## cubic Sr2IrNiO6
r²SCAN results
average volume per atom: 12.1 Å³ per atom

## CuAgHgGeS4 (space group I-4)
HSE12s results
average volume per atom: 21.7 Å³ per atom

## CaAgYZn (space group P4mm)
SOGGA results
average volume per atom: 23.0 Å³ per atom

## LiLa2CuO2Se2 (space group P-4m2)
PBEsol results
average volume per atom: 17.7 Å³ per atom

## LaNiCuGa (space group R3m), ε_[1-100] = -1.5%, uniaxial
r²SCAN+rVV10 results
average volume per atom: 18.5 Å³ per atom

## As2Te2Se (space group Immm)
LDA results
average volume per atom: 25.3 Å³ per atom

## CdZn5S4Se2 (space group P3m1), at 0.5 gigapascals
r²SCAN results
average volume per atom: 21.4 Å³ per atom

## Ta3Mn (space group Cmmm)
PBEsol results
average volume per atom: 15.9 Å³ per atom